First-principles data

hydroxylated α-phase Al2O3(0001) slab with 5.1 on-top OH and 5.1 bridging OH per nm², reaction O-H* + SiH(NMe2)3 → O-SiH(NMe2)2* + HNMe2 (first ligand exchange), 1.37 nm² cell by r2SCAN+rVV10 → length of the new Si-O bond in the product 1.62 Å
a-Si2N2O (1.7 NH2 nm⁻², 3.4 OH nm⁻², 3.4 NH nm⁻²), etch step (*N)(*O)2SiF + H2O(g) → (*N)(*O)SiF(OH) + *OH (H2O breaking the Si-O back bond), at the Si that starts bonded to F at 1.59, O at 1.62, O at 1.62 and N at 1.70 Å, whose 1.62 Å bond breaks, 1.18 nm² cell by r2SCAN+rVV10 (remark: its edge-sharing tetrahedra may be unusually reactive; one patch of a glass that a learned potential made; one site of one small amorphous model; the surface is metastable, as it has a lower form) → length of the new Si-O bond in the product 1.62 Å, length of the new O-H bond in the product 0.97 Å
hydroxylated monoclinic HfO2(001), with 7.6 bridging OH per nm², reaction O-H* + SiH2(NEt2)2 → O-SiH2(NEt2)* + HNEt2 (first ligand exchange), 1.06 nm² cell by r2SCAN+rVV10 → length of the new Si-O bond in the product 1.95 Å
hydroxylated α-cristobalite SiO2(101) (single silanols, 4.9 OH/nm²), reaction Zr-O-H* + SiH3(NiPr2) → Zr-O-SiH3* + HNiPr2 (next cycle's ligand exchange; following O-H* + ZrCl4 → O-ZrCl3* + HCl and then O-ZrCl3* + H2O → O-ZrCl2(OH)* + HCl and then O-ZrCl2(OH)* + H2O → O-ZrCl(OH)2* + HCl and then O-ZrCl(OH)2* + H2O → O-Zr(OH)3* + HCl; the grafted Zr is bonded to one O and one OH of the surface), 1.63 nm² cell by r2SCAN+rVV10 → length of the new Si-O bond in the product 1.65 Å, length of the new H-O bond in the product 0.97 Å